- P atom adsorbed on the Si-terminated (112) surface of tetragonal WSi₂: rev-vdW-DF2 (remark: the surface itself rearranges) closest P(ads)–Si(surf) contact 2.20 Å, closest P(ads)–W(surf) contact 2.60 Å
- Σ7 (321)[-111] symmetric tilt grain boundary in fcc Ag: r2SCAN (remark: not checked against measurements) Griffith work of fracture to the crystal's plain, relaxed surfaces 1.62 J/m2, ideal work of cleavage of the bulk crystal on the GB planes 2.16 J/m2
- bare W(110) surface, reacted SiHMe3 (split into C3H9Si (on W) and H (on W)), at a coverage of 0.88/nm²: r2SCAN on r2SCAN+rVV10 geometries (remark: other products may be lower) work function with the adsorbate present 4.11 eV
- gas-phase dissociation BCl(NMe2)2⁺ → BCl(NMe2)⁺ + NMe2: ωB97M-V//ωB97X-D3(BJ) (remark: not checked against measurements) 0 K dissociation energy 3.13 eV
- amorphous SiO₂/monolayer MoS₂ stack, O atom (bonded to 2 Si at 1.62 to 1.63 Å with an angle of 132°; 7.5 Å into the amorphous SiO2 from the interface) in a stack: r2SCAN ΔSCF on HSE06+D3(BJ) geometries (remark: atoms' shifts narrowly missed their lab check; one small model of the interface) ΔE_B(O 1s) referenced to the average line position inside the a-SiO₂ layer 0.14 eV
- gas-phase dissociation SiCl3(NHtBu) → SiCl2(NHtBu) + Cl: ωB97M-V//ωB97X-D3(BJ) (remark: not checked against measurements) bond dissociation energy (BDE) at 0 K 4.85 eV
- aqueous scission of the indium–nitrogen bond in In(OH)₂(H₂O)-NHIn(OH)₂(H₂O) (a molecular model for InN) by HF in the presence of H₃O⁺, explicit solvation by 3 extra waters, 1 molar etchant in preassociated form, bond from metal to entering group formed first: ωB97M-V/SMD//B3LYP-D4 (remark: this method missed its lab check; the metal has fewer neighbors than in many solids, so may react far more easily than its film; the metal may hold too few waters; ωB97M-V's barriers on metals are below measured ones; forms with a further bridge, which can be much lower, were left out) gas-phase electronic component of the free-energy barrier at 25 °C 87.6 kJ mol⁻¹, contribution of implicit solvation to the free energy of activation at 25 °C -10.4 kJ mol⁻¹, zero-point energy contribution to the Gibbs free energy of activation at 25 °C -7.1 kJ mol⁻¹, thermal enthalpy contribution to ΔG‡ at 25 °C -0.5 kJ mol⁻¹, entropic barrier −TΔS‡ at 25 °C 0.1 kJ mol⁻¹
- the gas-phase dissociative electron attachment e⁻ + AlCl3(NCMe) → AlCl2(NCMe) + Cl⁻, NCMe: acetonitrile: ωB97M-V//ωB97X-D3(BJ) (remark: not checked against measurements) thermochemical threshold at 0 K 1.85 eV
- ferroelectric Pca2_1 Hf₀.₅Zr₀.₅O₂(001) film sandwiched between Al(110) electrodes under short-circuit conditions, 8 cation planes in the ordered alloy film, lattice mismatch taken up by straining the fcc aluminum, sharp-interface monodomain model, polarization relative to the cubic fluorite parent: PBEsol on r2SCAN+rVV10 geometries (remark: the same calculation in HSE06 missed its lab check; the electrode is strained by up to 6.9%; an electrode reconstructed) conduction-band offset from the electrode Fermi level (P away from the interface) 0.82 eV, Schottky barrier for electrons Φ_Bn (P toward the contact) 1.11 eV, E_F − E_V at the interface that the polarisation points away from 3.24 eV, p-type SBH (polarization into the interface) 2.94 eV
- the reaction CH3C(O)2CHC(CH3)O* → CH3C(CH)O* + CH3C(O)O* on Mo(321): harmonic transition-state theory on r2SCAN+rVV10//rev-vdW-DF2 (remark: the same calculation in rev-vdW-DF2 missed its lab check on barriers) log10(k_f/s⁻¹) at 200 °C 8.8, log10(k_f/s⁻¹) at 300 °C 9.6, log10(k_f/s⁻¹) at 400 °C 10.1, log10 of the reverse rate constant in s⁻¹ at 300 °C, per site at unit coverages 2.3
- CCHCH(O)CHCCC on Ru(10-11): rev-vdW-DF2 net atoms-in-molecules (AIM) charge of the adsorbate -2.00 e, ΔΦ upon adsorption (1 adsorbate per 0.93 nm²) -0.54 eV, highest harmonic wavenumber of the adsorbate 3005 cm-1
- bare TiN(100) surface, chlorotrimethylsilane adsorbed, lateral cell area 1.16 nm², under 10 Pa of gas: transition-state theory on optB88-vdW//r2SCAN+rVV10 (remark: not checked against measurements; its electronic state is in doubt) log10 of the equilibrium site occupancy (fraction of sites) by the intact molecule at 250 °C, neglecting reactions -5.9
- Si in Fd-3m, ordered alloy formed by replacing 1 out of every 16 Si atoms with Ti, charge-neutral Si₁₅Ti cell with F-43m symmetry, sheared on the (111) plane in the [11-2] direction, remaining stresses relaxed to zero: PBEsol (remark: the structure may change to another form before the highest stress) Cauchy shear stress at 10.9% shear strain 3.14 GPa, Cauchy shear stress at 11.4% shear strain 3.19 GPa, Cauchy shear stress at 12.2% shear strain 3.24 GPa, Cauchy shear stress at 14% shear strain 3.24 GPa, Cauchy shear stress at 14.9% shear strain 3.22 GPa
- non-crystalline In–Ga–Zn oxide with [In]:[Ga]:[Zn] = 1:1:2, O atom (bonded to 1 In, 1 Ga and 1 Zn at 1.82 to 2.03 Å), pristine, quenched model 2: LAK on r2SCAN geometries (remark: such values missed their lab check; a learned potential made the glass) electric quadrupole coupling constant C_Q of the O-17 nucleus 4.30 MHz
- dangling bond on twofold Si-coordinated N with F added near the Si₃N₄/Si(001) interface, 0.6 Å from interface 2 on the amorphous Si₃N₄ side: HSE06 (remark: one site in one model; the site was built around H, so may be tight; a lower structure may be missing; not checked against measurements) passivation energy E_pass vs. molecular F₂ (E_F = E_v + E_g/2 of Si, exothermic if negative) 0.48 eV, reaction energy for passivation by HF with release of 1/2 H₂ (E_F at Si mid-gap, negative = exothermic) 3.38 eV
- silicon dangling bond with two Si neighbors and one O neighbor, near the interface of a HfO₂/SiO₂ bilayer on Si(001), 0.5 Å into the Si from interface 4, the lower (001) face of Si against SiO2, total charge 0, reaction: among the atoms of Si-H + HF, a step that breaks Si-H, O-H and Hf-F and forms Si-F, Hf-H and H-H: HSE06 (remark: one path at one site in one model; the start differs between HSE06 and r2SCAN; not checked against measurements) reactant-state energy measured from the neutral passivated site and a gas-phase HF molecule at infinite separation -1.81 eV
- hydroxylated α-Al₂O₃(0001) (15.3 bridging OH/nm²), band of the antisymmetric Mo-F stretch of F bonded to Mo (mixed with the bend of OH bonded to two Al; the lower in wavenumber of 2 such; one mode per cell) at the reacting site after the step O-H* + MoF6 → O-MoF5* + HF, A_cell = 1.4 nm²: rev-vdW-DF2 (remark: not checked against measurements; the product may have lower forms; less sure, as it couples to atoms that were held) absolute IR intensity A per cell (E-field perpendicular to the surface) 0.0 km/mol
- oxygen interstitial defect in amorphous In-Ga-Zn oxide of metal composition In:Ga:Zn = 2:1:1, peroxide dumbbell when relaxed at charge 0, O–In bonds of 2.25/2.34 Å at one end and 2.23/2.29/2.30 Å at the other: r2SCAN (remark: a learned potential made the glass; not checked against measurements, and a related check on crystals missed; one site in one model) (2-/0) CTL above the VBM 0.49 eV
- near-interface Ga dangling bond with three N back-bonds at HfO₂/GaN(0001), d = 0.7 Å into GaN, interface 1: Ga-polar GaN(0001)/HfO₂: r2SCAN (remark: one site in one model; the same calculation in HSE06 failed its lab check on Si and SiC) U_eff = E(q+1) + E(q−1) − 2E(q) at q = 0 0.50 eV
- MoCl₅/MoSi₂(112) adsorption system (tetragonal phase, Si-terminated, 16.9 Si/nm² preadsorbed), lateral cell area: 1.24 nm²: RPBE//rev-vdW-DF2 (remark: the same calculation in rev-vdW-DF2 missed its lab check on clean surfaces; the surface itself rearranges; the layer rearranges into a lower form than its reference; the layer has a lower arrangement that the search missed) adsorption energy (negative values indicate binding) -1.82 eV
- gas-phase reaction BHF2 → BHF + F: PBE0-D3(BJ) B-F bond length to the leaving ligand in the reactant 1.313 Å, Wiberg-Mayer bond order to the leaving group (total) 1.01, compliance-based force constant of the bond that breaks 703 N/m, q_Bader(leaving ligand) in the reactant -0.83 e, non-ZPE-corrected dissociation energy to fragments in their unrelaxed geometries 716 kJ mol⁻¹
- LaAlO₃ with the perovskite structure, epitaxial (001) film, -3% in-plane biaxial strain, I4/mcm symmetry: DD-PBE0 on r2SCAN+rVV10 geometries (remark: not checked against measurements) calculated band gap 4.78 eV
- the reaction SiCl3* → SiCl2* + Cl* on Ni(111): r2SCAN+rVV10//rev-vdW-DF2 (remark: not checked against measurements) energy of reaction with all species adsorbed separately -0.83 eV
- Zr₂Si in I4/mcm, off-stoichiometric, +0.2 at.% Zr: r2SCAN + dilute-defect thermodynamics (remark: this method missed its lab check on diffusion in compounds) E_a,eff for V_Si-mediated diffusion along [001] at 300 °C (formation + migration) 1.95 eV, E_a,eff for V_Zr-mediated diffusion along [001] at 300 °C (formation + migration) 6.67 eV, apparent c-axis diffusion activation energy at 300 °C, Zr antisite–vacancy complex mechanism, formation plus migration 2.22 eV, effective E_a of diffusion by the divacancy mechanism at 300 °C, c direction, sum of formation and migration energies 5.62 eV, effective activation energy of Si interstitial diffusion along the c axis at 300 °C (formation + migration) 6.59 eV, effective activation energy of Zr interstitial diffusion along the c axis at 300 °C (formation + migration) 5.76 eV